Calculated properties

| Formula | Case | Functional | Remark | Result |
|---|---|---|---|---|
| Σ19 (116)[1-10] symmetrical tilt grain boundary in body-centered cubic tungsten | - | DFT (r2SCAN) | not checked against measurements | work of separation, W_sep 5.56 J m⁻² |
| the L12 Al3Sc(111) / 11.5 F atoms per nm² / L12 Al3Sc(111) junction | listed from the bottom up, close-packed rows parallel, the two leads twinned | DFT (r2SCAN) | this method missed its lab check; an idealized interface; the parted faces rebuild; a lower structure may exist | work of separation along the weakest cleavage plane 0.91 J m⁻² |
| Σ13 [-111] symmetric tilt grain boundary with (431) boundary planes in NiAl (CsCl structure) | - | RPBE | not checked against measurements | work of separation, W_sep 2.23 J m⁻² |
| Σ59 (553)[1-10] symmetrical tilt grain boundary in face-centered cubic aluminum | - | DFT (r2SCAN) | not checked against measurements | work of separation, W_sep 1.49 J m⁻² |
| the (107)[010] symmetric tilt grain boundary in C11b MoSi2 | - | DFT (r2SCAN) | not checked against measurements | work of separation, W_sep 2.98 J m⁻² |
| fcc Rh symmetric tilt GB (Σ = 25, GB plane (534), tilt axis [11-2]) | - | DFT-PBEsol | not checked against measurements | work of separation, W_sep 4.03 J m⁻² |
| Σ41 (540)[001] symmetric tilt grain boundary in CsCl-type IrAl | - | RPBE | not checked against measurements; a lower structure may exist; may depend on the cell's size | work of separation, W_sep 2.45 J m⁻² |
| Cu-Cu contact between fcc (111) faces with interfacial O at 7.5 at/nm² | stack given from the bottom upwards, close-packed rows parallel, two leads in alignment | DFT (r2SCAN) | this method missed its lab check; an idealized interface | work of separation along the weakest cleavage plane 1.55 J m⁻² |
| Σ33 (441)[1-10] symmetric tilt grain boundary in rock-salt TiN | - | RPBE | not checked against measurements | work of separation, W_sep 2.92 J m⁻² |
| Σ33(441) symmetric tilt grain boundary with a [1-10] tilt axis in BCC Ta | - | DFT-PBEsol | not checked against measurements; may depend on the cell's size | work of separation, W_sep 4.29 J m⁻² |
| (31-44) twin boundary in hcp Ru | - | DFT (r2SCAN) | not checked against measurements | work of separation, W_sep 4.65 J m⁻² |
| bcc Mo(110)/C/bcc Mo(110) junction with 3.6 C atoms per nm² | from bottom to top, no twist between close-packed directions | DFT-PBEsol | the same calculation in r2SCAN missed its lab check; an idealized interface | work of separation along the weakest cleavage plane 5.74 J m⁻² |
| the Σ41 (540)[001] symmetric tilt grain boundary in fcc Au | - | DFT (r2SCAN) | not checked against measurements; may depend on the cell's size | work of separation, W_sep 1.90 J m⁻² |
| fcc Cu(111)/hcp Ru(0001) interface with 2.7 O atoms/nm² | stacking from bottom to top, 13:12 coincidence cell, strain ≤ 1.4%, close-packed rows rotated by 16° from one crystal to the next | DFT (r2SCAN) | this method missed its lab check; an idealized interface; a lower structure may exist | work of separation along the weakest cleavage plane 2.53 J m⁻² |
| Σ29 (423)[11-2] symmetric tilt grain boundary in CsCl-type RhAl | - | DFT (r2SCAN) | not checked against measurements | work of separation, W_sep 3.10 J m⁻² |
| Σ13 (510)[001] symmetric tilt grain boundary in diamond-cubic C | - | hybrid DFT (HSE06) | not checked against measurements; a lower structure may exist; the cut leaves faces that lie above the crystal's plain ones | work of separation, W_sep 8.54 J m⁻² |
| Σ9 (111)/(-1-15)[1-10] asymmetric tilt grain boundary in rock-salt TaC | - | DFT (r2SCAN) | not checked against measurements | work of separation, W_sep 3.97 J m⁻² |
| (30-34) twin interface in WC with the WC-type structure | - | DFT-PBEsol | not checked against measurements; a lower structure may exist | work of separation, W_sep 5.61 J m⁻² |
| the Σ33 (714)[11-2] symmetric tilt grain boundary in diamond-cubic Si | - | DFT-PBEsol | not checked against measurements; may depend on the cell's size | work of separation, W_sep 2.61 J m⁻² |
| the (20-25)[1-210] symmetric tilt grain boundary in hcp Zr | - | RPBE | not checked against measurements; the work of separation may be too high; may depend on the cell's size | work of separation, W_sep 2.74 J m⁻² |
| (103) twin in C54 TiSi2 | with a the shortest axis and c the longest | RPBE | not checked against measurements | work of separation, W_sep 2.85 J m⁻² |
| Σ5 (310)[001] symmetric tilt grain boundary in CsCl-type RuAl | - | RPBE | not checked against measurements | work of separation, W_sep 3.11 J m⁻² |
| Si-terminated fluorite CoSi2(111) joined to a like-terminated fluorite CoSi2(111) slab through 3.3 × 10¹⁴ atoms cm⁻² of nitrogen | stack given from the bottom upwards, close-packed rows parallel, two leads in alignment | DFT (r2SCAN) | this method missed its lab check; an idealized interface; a lower structure may exist | work of separation along the weakest cleavage plane 3.09 J m⁻² |
| the (-111) twin boundary in β-Ga2O3 | - | DFT (r2SCAN) | not checked against measurements; the cut leaves faces that lie above the crystal's plain ones | work of separation, W_sep 2.07 J m⁻² |